DFT results

formula; symmetry; functional; magnetocrystalline anisotropy K [MJ/m³]; magneto-crystalline anisotropy energy E_MCA [meV per magnetic atom]; μ₀H_K [T]; dimensionless magnetic hardness (κ); upper limit of the energy product [kJ/m³]
Mn2Fe3Ga3; Pmmm, orthorhombic; r2SCAN with spin–orbit coupling; 0.91; 0.12; 1.5; 0.71; 458